Calculated properties

WS2 (tungsten disulfide) [P63/mmc], bismuth substitutional on sulfur, on 1 of 16 sublattice sites by DFT (LDA) (remark: doubtful: it includes the strain energy of another functional's geometry) → energy of substitution 3.08 eV
wurtzite cadmium sulfide [P63mc], bismuth substitutional on sulfur, on 1 of 18 sublattice sites by MACE-MPA-0 (machine-learned potential) → energy of substitution 2.11 eV
Ti2AuCuSi4 [P-4m2], Hf substituting for Ti, 1 in 8 by DFT-PBEsol → energy of substitution -0.01 eV
Sn3CuO4 [P4mm], antimony substitutional on tin (site 3 of 3), on 1 of 12 sublattice sites by DFT (LDA) (remark: doubtful: it includes the strain energy of another functional's geometry) → energy of substitution 0.27 eV
GaIn2N3 [P3m1], tin substitutional on gallium (site 1 of 2), on 1 of 6 sublattice sites by PET-OMat-S+D3(BJ) (machine-learned potential) → energy of substitution 0.99 eV
Ru2Cu3Al5 [P4/mmm], Zn substituting for Al (next to 6 Al and 8 Ru), 1 in 20 by DFT (LDA) (remark: doubtful: it includes the strain energy of another functional's geometry) → energy of substitution 1.55 eV
PdNiGeSi [Pmc21], Pt substituting for Ni, 1 in 8 by DFT (r2SCAN) (remark: doubtful: it includes the strain energy of another functional's geometry) → energy of substitution -0.40 eV
PtSnSSe3 [P3m1], phosphorus substitutional on sulfur, on 1 of 4 sublattice sites by vdW-DF-C09 (remark: doubtful: it includes the strain energy of another functional's geometry) → energy of substitution 1.28 eV
Sn2Na [C2/m], germanium substitutional on tin (site 2 of 5), on 1 of 16 sublattice sites by MACE-MPA-0 (machine-learned potential) → energy of substitution 0.26 eV
2H-aluminum nitride, magnesium substitutional on aluminum, on 1 of 18 sublattice sites by DFT-PBEsol → energy of substitution 3.42 eV
InAl2P2As [P3m1], Si substituting for As, 1 in 9 by r2SCAN+D3(BJ)-ATM → energy of substitution 2.38 eV
thortveitite-type magnesium pyroarsenate [C2/m], phosphorus substitutional on arsenic, on 1 of 6 sublattice sites by r2SCAN+D3(BJ) (remark: doubtful: it includes the strain energy of another functional's geometry) → energy of substitution -3.94 eV
MgB2TiO6 [R-3], silver substitutional on magnesium, on 1 of 4 sublattice sites by AM05 (remark: doubtful: it includes the strain energy of another functional's geometry) → energy of substitution 6.48 eV
ordered BiSbSe0.5S0.5Te2, lead substitutional on antimony (site 2 of 2) in a sheet, on 1 of 4 sublattice sites by PBEsol+D3 (remark: doubtful: it includes the strain energy of another functional's geometry) → energy of substitution 0.07 eV
AlZnScO4 [R3m], tin substitutional on aluminum, on 1 of 4 sublattice sites by DFT-PBEsol → energy of substitution 5.63 eV
MgZn2O3 [Cm], Y substituting for Mg, 1 in 6 by DFT-PBE (remark: doubtful: it includes the strain energy of another functional's geometry) → energy of substitution -1.19 eV